When Ru2Al3 in #139 (Al excess of 0.2 at.%) is calculated with r2SCAN + dilute-defect thermodynamics (remark: this method missed its lab check on diffusion in compounds; uses lower magnetic states in which it wasn't relaxed), the total effective activation energy (vacancy formation plus migration) for diffusion perpendicular to the c axis by Al vacancies at 300 °C is 3.99 eV, the total effective activation energy (vacancy formation plus migration) for diffusion perpendicular to the c axis by Ru vacancies at 300 °C is 3.60 eV, the Q_eff ⊥ c (300 °C, Al antisite-vacancy pair, formation + migration) is 3.18 eV, the Q_eff ⊥ c (300 °C, Ru antisite-vacancy pair, formation + migration) is 7.52 eV, the Q2V,eff (⟂ c, 300 °C), E_f,2V + Em,2V is 5.07 eV and the Ea,eff(Al_i, basal, 300 °C), formation + migration is 4.56 eV.
We ran harmonic transition-state theory on optB88-vdW//rev-vdW-DF2 on the reaction RuF5* + Si(CH3)3* → RuF4* + SiF(CH3)3* on Ru(0001) (remark: the same calculation in rev-vdW-DF2 missed its lab check on barriers; a lower minimum lies just before the saddle; further bonds break past the saddle) and found that its 200 °C forward rate constant per site at unit coverages, log10(k/s⁻¹) is 8.5, its 300 °C forward rate constant per site at unit coverages, log10(k/s⁻¹) is 9.3 and its 400 °C forward rate constant per site at unit coverages, log10(k/s⁻¹) is 9.8.
We ran r2SCAN meta-GGA on copper at the Σ3 (111)[1-10] symmetric tilt grain boundary in fcc aluminum (energetically preferred interstitial position, 0.83 nm² of boundary area per solute atom) (remark: this method missed its lab check) and found that its solute segregation energy, referenced to a substitutional site in bulk Al (negative values favour segregation) is 1.65 eV.
When Pca2₁ HfO2 with 3.12% Ta on cation sites and 1.56% N on anion sites (fully relaxed at zero stress, one Hf31TaO63N special quasirandom structure, uniform switching path that exchanges the polar and spacer layers) is calculated with DFT (PBEsol) (remark: the same calculation in r2SCAN+rVV10 missed its lab check; another path to the same state is lower; real films switch at far lower fields), the intrinsic coercive field from max. dE/dP along the path, forward switching is 15.6 MV/cm and the intrinsic coercive field from max. dE/dP along the path, backward switching is 15.5 MV/cm.
We ran transition-state theory on r2SCAN+rVV10 (no better than guessing on published processes) on the initial uptake of WCl5 after the inhibitor bis(dimethylamino)dimethylsilane (100 Pa; a full layer wherever it stays) on pair of bare W(110) and, as its reference, amorphous SiO2 with 4.1 OH/nm² (under 10 Pa of precursor) (remark: this method missed its lab check on sticking probabilities; first steps on ideal surfaces, not a film's selectivity; one patch of a glass that a learned potential made; the slab has a lower form; this approach missed its lab check on selectivity; uptake on W(110) is rough) and found that its log10 of the W(110)/SiO2 uptake rate ratio at 250 °C is 5.2.
When the band of the rock of NH2 bonded to Si (the lower in wavenumber of 2 such; 2 modes per cell) at the reacting site after the step N-H* + MoF6 → N-MoF5* + HF on β-Si3N4(0001) covered with NH2 (6.0 nm⁻²) and NH (6.0 nm⁻²) (1.5 nm² surface cell) is calculated with DFT (PBEsol) (remark: not checked against measurements; the product may have lower forms; less sure, as it couples to atoms that were held), the IR intensity per cell with the field normal to the surface is 1.0 km/mol.
When a Ga atom (bonded to 5 O at 1.83 to 2.18 Å) in low-density a-InGaZnO4 model with ρ = 5.53 g·cm⁻³ (pristine structure from quench run 2) is calculated with r2SCAN with semicore states (remark: such values missed their lab check; a learned potential made the glass), the ⁷¹Ga quadrupole coupling constant (C_Q) is 21.9 MHz.
We ran PBEsol ΔSCF on r2SCAN+rVV10 geometries on a Hf atom (in C4H11HfN2; bonded to 2 N and C, and to 2 O of the surface) of the adsorbed product of the step O-Hf(NMe2)3* → O-Hf(NMe2)(NMeCH2)* + HNMe2 (earlier: Hf(NMe2)4 binds at O-H and loses NMe2 as HNMe2) on OH-terminated m-HfO2(-111) (terminal OH: 2.3 nm⁻², bridging OH: 2.3 nm⁻²) (surface concentration Γ = 0.76 nm⁻²) (remark: not checked against measurements; the product may have lower forms; less sure for a transition metal in a compound) and found that its XPS chemical shift of Hf 4f7/2 with respect to Hf bonded to 4 N in TDMAHf vapor is 0.30 eV.